Calculated properties

A knocked-on arsenic atom in AlAs [F-43m] (single 11.9 eV recoil event, 4 Al nearest neighbours, 144-atom supercell at 0 K, initial velocity ~3° from [-1-1-1] and 3° from the vector to one of those neighbours, aimed to miss the Al atom 2.5 Å ahead by 0.1 Å) was studied in HSE06 on r2SCAN geometries (remark: not checked against measurements), where its potential energy over the perfect crystal's (at the trajectory's highest frame) equals 9.13 eV.

Within DFT (r2SCAN), a recoiling Ga atom in InGaAs2 (CuAu-ordered zinc blende structure, bonded to 4 As, 144-atom cell at 0 K, kicked about 3° off [001], 55° from pointing at a bonded neighbour, on a line that passes 1.9 Å from the As atom 4.6 Å ahead, one trajectory after a recoil of 14.3 eV) (remark: not checked against measurements) is found to have a potential energy over the perfect crystal's (at the trajectory's highest frame) of 10.99 eV.

Within HSE06 on r2SCAN geometries, a knocked-on oxygen atom in Si2N2O (sinoite, lattice axes ordered c < b < a, site with 2 bonds to Si, 200-atom cell, 0 K, primary knock-on directed roughly 3° off [001], 79° from the nearest bond direction, line passing 0.2 Å from the O atom 4.8 Å ahead, single MD trajectory, recoil energy 17.2 eV) (remark: not checked against measurements; may be off, as a trajectory didn't conserve energy well) is found to have a potential energy over the perfect crystal's (at the trajectory's highest frame) of 13.98 eV.